DFT results

crystal  symmetry  system  functional  remark  highest-frequency Γ mode without LO–TO splitting [cm^-1]
LiCa2AgBr6  R3  +4.5% uniaxial strain along [1-100]  HSE06  without LO-TO splitting  222